Simulation summary

crystal; symmetry; functional; remark; result; measured
Ta14NbAl; Cmmm; r2SCAN; -; "main component V_zz of the EFG tensor at Nb 7.24 ×10²¹ V/m²; Nb-site field-gradient asymmetry parameter 0.26; absolute value of the nuclear quadrupole coupling constant of niobium 56.0 MHz; highest Nb NQR frequency 9.28 MHz; main component V_zz of the EFG tensor at Al 0.23 ×10²¹ V/m²; Al-site field-gradient asymmetry parameter 0.24"; -
Pd₇Ga₂Sn; #139; r2SCAN; -; ρλ product along the least favorable axis 21.3 ×10⁻¹⁶ Ω m²; -
MnCoAl₂; #123; r2SCAN; -; "per-atom electron population of the occupied Mn(3d) states 5.9; manganese 3d band centre (filled states only, Fermi level at zero) -2.23 eV; per-atom electron population of the occupied Co(3d) states 8.1; cobalt 3d band centre (filled states only, Fermi level at zero) -1.89 eV; per-atom electron population of the occupied Al(3p) states 2.4; aluminum 3p band centre (filled states only, Fermi level at zero) -4.09 eV"; -
C₁₆H₁₆N₂O₂; #2; r2SCAN+rVV10; -; "main component V_zz of the EFG tensor at O -14.6 ×10²¹ V/m²; O-site field-gradient asymmetry parameter 0.28; absolute value of the nuclear quadrupole coupling constant of oxygen 9.03 MHz; highest O NQR frequency 2.67 MHz; main component V_zz of the EFG tensor at N -6.24 ×10²¹ V/m²; N-site field-gradient asymmetry parameter 0.39"; -
Mg₅Zr₇; #8; r2SCAN; -; formation energy from the elements 0.0 eV per atom; -
BaNb₃S₆; #193; r2SCAN; -; "Ba 5d partial density of states at the Fermi level per eV per Ba atom 0.098; Nb 4d partial density of states at the Fermi level per eV per Nb atom 0.95; S 3p partial density of states at the Fermi level per eV per S atom 0.092"; -
HfMoAl; #62; r2SCAN; -; "absolute value of the nuclear quadrupole coupling constant of molybdenum 2.29 MHz; highest Mo NQR frequency 0.680 MHz; main component V_zz of the EFG tensor at Al 2.18 ×10²¹ V/m²; Al-site field-gradient asymmetry parameter 0.68; absolute value of the nuclear quadrupole coupling constant of aluminum 7.74 MHz; highest Al NQR frequency 2.16 MHz"; -
YScCu; #62; r2SCAN; metallic, and in good metals electrons carry most of the heat; "ratio of bulk to shear moduli (K/G) 3.98; longitudinal wave speed c_L 4.27 km s⁻¹; shear-wave speed c_s 1.85 km s⁻¹; average acoustic velocity 2.09 km s⁻¹; θ_Debye 221 K; minimum lattice thermal conductivity 0.56 W/mK"; -
Sr₈AsP₅; #82; r2SCAN+rVV10; -; single-crystal elastic constant C16 -1.9 GPa; -
CeEuCo₄Si₄; #123; r2SCAN; -; "Ce 5d partial density of states at the Fermi level per eV per Ce atom 0.78; Ce 4f partial density of states at the Fermi level per eV per Ce atom 0.39; Eu 5d partial density of states at the Fermi level per eV per Eu atom 0.40; Eu 4f partial density of states at the Fermi level per eV per Eu atom 0.74; Co 3d partial density of states at the Fermi level per eV per Co atom 0.61; Si 3p partial density of states at the Fermi level per eV per Si atom 0.28"; -
AgPb2PaS5; Cmc21; r2SCAN+rVV10; -; "per-atom electron population of the occupied Pa(5f) states 1.7; centroid of the occupied Pa 5f PDOS (E_VBM = 0) -1.59 eV; per-atom electron population of the occupied S(3p) states 4.5; centroid of the occupied S 3p PDOS (E_VBM = 0) -2.37 eV"; -
Nb₈PdSi₂Sb₄; #121; r2SCAN; -; calculated band gap including spin-orbit coupling 0.00 eV; -
Hg2MnTe3; P3m1; r2SCAN+rVV10; -; formation energy from the elements -0.3 eV per atom; -
YFeRh₄Ga₂; #123; r2SCAN; -; "interband ε_2 at 3 eV 21; interband ε_2 at 5 eV 6.7"; -
Pd₄CuSn; #12; r2SCAN; -; "single-crystal elastic constant C11 248 GPa; single-crystal elastic constant C12 154 GPa; single-crystal elastic constant C13 98.8 GPa; single-crystal elastic constant C22 189 GPa; single-crystal elastic constant C23 143 GPa; single-crystal elastic constant C33 260 GPa"; -
Eu₂PdH₄; #62; r2SCAN; -; "average Bader volume of Eu 20.3 Å3; average Bader volume of Pd 21.7 Å3; average Bader volume of H 8.2 Å3"; -
MgTi₄S₈; #166; r2SCAN; -; "average Bader charge of Mg 1.71 e; average Bader charge of Ti 1.81 e; average Bader charge of S -1.12 e"; -
La₄AgGaO; #63; r2SCAN; -; "main component V_zz of the EFG tensor at Ag 18.1 ×10²¹ V/m²; Ag-site field-gradient asymmetry parameter 0.02; main component V_zz of the EFG tensor at Ga 0.23 ×10²¹ V/m²; Ga-site field-gradient asymmetry parameter 0.38; absolute value of the nuclear quadrupole coupling constant of gallium 0.953 MHz; highest Ga NQR frequency 0.488 MHz"; -
ZrP₂S₆; #84; r2SCAN; -; "∂E_g/∂p 30.4 meV/GPa; calculated band-gap deformation potential dE_g/d ln V -0.70 eV; calculated direct-gap volume deformation potential a_V -0.15 eV; bulk modulus B 22.8 GPa"; -
Cs₄HgAs₂; #166; r2SCAN+rVV10; -; "modulus of rigidity 5.6 GPa; modulus of elasticity in tension 14.9 GPa; ν 0.33; density 4.52 g/cm³; bulk modulus B 14.2 GPa; A^U 0.97"; -
tantala; #12; r2SCAN+rVV10; -; "energy above the convex hull 34 meV/atom; cohesive energy E_c 7.52 eV per atom; density 7.63 g/cm³; DFT+SOC formation energy -3.093 eV per atom"; "Ta2O5 (phase not stated): density = 7.93 g/cm³ (298 K); Ta2O5 (rhombic): cohesive energy = 7.1745 eV per atom (0 K); Ta2O5 (β, orthorhombic): formation enthalpy = -2047.3 kJ/mol"
C₆H₁₆N₂O₁₀Te₂V₂; #2; HSE06; -; calculated band gap E_g 4.2 eV; -
Y₄HfAs₅; #87; r2SCAN; -; B_0 91 GPa; -
6H-cadmium iodide; #164; r2SCAN shifted to the HSE06 gap + spin-orbit coupling; -; "direct absorption onset at α = 1 μm⁻¹ 3.36 eV; calculated absorption threshold measured from the band-gap energy 0.52 eV; direct absorption onset at α = 10 μm⁻¹ 3.92 eV; direct absorption coefficient at 589 nm 0.00 per μm; theoretical maximum power conversion efficiency of a 0.5 μm thick solar cell from direct absorption 2.0 %"; -
ScTiCo₂Sb₂; #31; r2SCAN; -; DOS at the Fermi level 0.99 per eV per atom; -
Fe6O7F5; C2; r2SCAN+U; -; "E_VBM − E_VBM(opposite spin) 0.15 eV; absolute difference between majority- and minority-spin CBM energies 1.34 eV"; -
ScFeCoB2; I-4m2; r2SCAN; -; "absolute value of the nuclear quadrupole coupling constant of boron 0.191 MHz; highest B NQR frequency 0.109 MHz"; -
Co(NO3)2·2H2O; P21/c; r2SCAN+U+rVV10; -; "energy above the convex hull 0.0 meV/atom; density 2.60 g/cm³"; -
Hg₃OCl₂; #2; r2SCAN + spin-orbit coupling; -; "valence-band spin-splitting energy 0.00 meV; VB spin-splitting coefficient α 0.00 eV Å; spin-orbit-induced spin splitting in the conduction band 0.00 meV; spin-splitting coefficient α for conduction electrons 0.00 eV Å"; -
Ba2LaIrO6; C2/m; r2SCAN; -; magnetic moment 0.2 μB/atom; -
MgIr4Al3; P4/mmm; r2SCAN; -; "bare plasma frequency ω_pl 6.08 eV; Fermi velocity v_F (rms) 12.1 ×10⁵ m/s; electrical resistivity times electron MFP 16.4 ×10⁻¹⁶ Ω m²; lowest plasma frequency ω_p 5.99 eV; maximum Drude plasma frequency 6.12 eV; best-axis ρλ 16.0 ×10⁻¹⁶ Ω m²"; -
C₂₆H₂₀Eu₂N₄O₁₈; #2; r2SCAN+rVV10; -; "average Bader charge of N -0.72 e; average Bader charge of H 0.24 e; average Bader charge of Eu 2.22 e; average Bader charge of C 0.55 e; average Bader charge of O -1.14 e"; -